DFT results

1. SrCaPb$_{2}$S$_{4}$ in P4mm, tetragonal, carriers: both: a calculation of masses (PBEsol's bands fitted to HSE06's, with spin-orbit coupling) valence band complexity factor N$_{v}$*K* from HSE06 9.5, assured p-type complexity factor at the HSE06 level 9.5, minimum same-k energy spacing between the topmost valence band and the next near the valence band maximum in HSE06 0.04 eV